HSE03 run on TiTaMo2 (110) (No. 63), 10.3 Å film (remark: doubtful: it includes the strain energy of another functional's geometry) finished: surface energy γ = 3.0 J/m²
PBEsol+D3 run on Cs2GeBr6 (No. 225) finished: calculated minimum direct energy gap = 1.032 eV